Calculated properties

With ωB97M-V/SMD//B3LYP-D4, we obtain for the intermediate in the aqueous cleavage of the Si-N bond of Si(OH)3-NH2 (a cluster model of silicon nitride) by water (2 further explicit waters, in pure water, associative path; at this point: adduct) a Wiberg bond order (WBO) of the silicon–nitrogen bond to the leaving group of 0.40, an IAO atomic charge at the Si centre of 1.86 e and an IAO charge on the leaving N of -0.76 e.